At the r2SCAN level, a-TiAlWTa (atomic ratio Ti:Al:W:Ta = 39:30:25:6) (remark: a learned potential made the glass; some cells are partly ordered) shows a Kubo-Greenwood resistivity at 300 K of 191 μΩ cm.
According to r2SCAN, amorphous Ni44Au31P25 (remark: a learned potential made the glass; the alloy has partly unmixed) has a Kubo-Greenwood resistivity at 300 K of 154 μΩ cm.